DFT results

When the gas-phase ligand-exchange reaction TaF5 + In(CH3)3 → Ta(CH3)F4 + In(CH3)2F is calculated with transition-state theory with Eckart tunneling on ωB97M-V//ωB97X-D3(BJ) (remark: not checked against measurements; in ωB97M-V at 300 °C it's limited by the products' separation, so only an upper bound; overstated, as the saddle lies below the reactants), the log10 of the high-pressure-limit rate constant (cm³ molecule⁻¹ s⁻¹) at 100 °C is -15.7, the log10 of the high-pressure-limit rate constant (cm³ molecule⁻¹ s⁻¹) at 200 °C is -14.2, the log10 of the high-pressure-limit rate constant (cm³ molecule⁻¹ s⁻¹) at 300 °C is -13.3 and the log10 of the high-pressure-limit rate constant (cm³ molecule⁻¹ s⁻¹) at 400 °C is -12.7.
We ran B3LYP-D4/C-PCM on the second TS of Si-N bond scission by H3PO4 in aqueous solution (Si(OH)3-NH2 cluster model of silicon nitride) (no further explicit waters, etchant at 1 mol/L, associative path; at this point: Si-N breaks) and found that its Si(central)–N(leaving) bond length is 3.040 Å and its unsigned wavenumber of the imaginary mode is 141 cm^-1.